compound, space group, theory, result
cubic Cs3NbPo4, "I-43m, no. 217", r2SCAN+rVV10 shifted to the HSE06 gap, zero-frequency electronic refractive index 2.45; ε∞ 6.02; refractive index n (λ = 589 nm) 2.99; energy at which direct absorption first reaches 1 per micrometre 1.69 eV; theoretical optical absorption onset relative to Eg 0.00 eV; energy at which direct absorption first reaches 10 per micrometre 2.12 eV
hexagonal LaN3Zn3, "P63/mmc, no. 194", r2SCAN shifted to the HSE06 gap, zero-frequency electronic refractive index 2.64; ε∞ 6.98; refractive index n (λ = 589 nm) 2.88; birefringence in the long-wavelength limit 0.055; refractive-index anisotropy at 589 nm 0.137; energy at which direct absorption first reaches 1 per micrometre 1.92 eV